CoFe7 (space group #225)
functional: PET-OMat-S (machine-learned potential)
remark: without LO-TO splitting
highest optical phonon frequency at Γ: 257 1/cm

Hf5S4 (space group #87)
functional: hybrid DFT (HSE06)
theoretical electronic band gap: 0.0 eV

GaB4P4Sb (space group #44)
functional: revTPSS
average DOS within approximately ±0.2 eV of the Fermi level: 0.039 states/eV per atom

Fe3C2 (space group #63)
functional: HISS
remark: doubtful: the cell isn't fully relaxed
average DOS within approximately ±0.2 eV of the Fermi level: 0.190 states/eV per atom
degree of spin polarisation around EF: 56.85 %
maximum local spin moment: 2.784 Bohr magnetons

K2Sn4SeS7 (space group #1)
functional: EV93
theoretical electronic band gap: 2.1 eV

YLi2Sn2 (space group #129)
functional: DFT (r2SCAN)
remark: doubtful: it relaxed to a cell whose proportions differ from the given one's by over 8%
lowest optical phonon frequency at Γ (imaginary shown as negative): 59.51 1/cm

C5H5Cl3Ti (space group P21/m), at 1 GPa
functional: DD-RSH-CAM
theoretical electronic band gap: 5.4 eV

Cd3Zn2Se3Te2 (space group Cm), -1.5% uniaxial strain along [100]
functional: vdW-DF-cx
harmonic average of the effective mass of holes over crystal directions: 0.434 m_e

SC16 gallium arsenide
functional: r²SCANh
theoretical electronic band gap: 0.2 eV
experiment: GaAs (sphalerite, F-43m): band gap = 1.42 eV (298 K)

ReMo3SSe7 (space group Pm)
functional: rev-vdW-DF2
average volume per atom: 20 Å3/atom

1T-platinum diselenide
functional: rev-vdW-DF2
average DOS within approximately ±0.2 eV of the Fermi level: 0.284 states/eV per atom
mean magnitude of the group velocity on the Fermi surface: 4.327 10⁵ m/s

Tl4MnSnF12 (space group #166)
functional: DFT-PBEsol
maximum local spin moment: 2.672 Bohr magnetons

TiMoS4 (space group #187), ε_biax = -1% in the (0001) plane
functional: DFT (LDA)
theoretical electronic band gap: 0.0 eV

TaNbW2 (space group Pmmm), +3% biaxial strain in the (001) plane
functional: DFT (r2SCAN)
average volume per atom: 17 Å3/atom

C6Al2Cl10N2S4 (space group #2), +1% uniaxial deformation along [001]
functional: HSE06+D3
theoretical Eg (direct): 1.521 eV

PtPdAgGa (space group #99)
functional: DFT (r2SCAN)
ΔEf: -0.4 eV atom⁻¹

CrNiF6 (space group R-3)
functional: DFT-PBEsol
ΔEf: -2.2 eV atom⁻¹

Pb2HfZrO6 (space group #225)
functional: GW (G₀W₀@HSE06)
theoretical Eg (direct): 3.115 eV

Cr2Fe (space group #69)
functional: DFT (r2SCAN)
ΔEf: 0.3 eV atom⁻¹

C3H20N4Se10 (space group #42)
functional: PET-OMAD-S+D3(BJ) (machine-learned potential)
average volume per atom: 14 Å3/atom

SrCa3Zn2N2As2 (space group #6)
functional: GLLB-SC
remark: doubtful
electron effective mass m*: 0.80 m_e

Co5Ti6 (space group Immm)
functional: DFT (r2SCAN)
ΘD (elastic): 415.0 K

SrO2 (space group Pnma), +1% biaxial strain in the (010) plane
functional: hybrid DFT (HSE06)
theoretical electronic band gap: 4.4 eV

Al3Ga2N5 (space group #119)
functional: SevenNet-l3i5 (machine-learned potential)
Hill shear modulus: 103.8 GPa
VRH Young's modulus: 262.9 GPa
c11: 360.5 GPa
c12: 51.17 GPa
c13: 151.7 GPa
c33: 261.8 GPa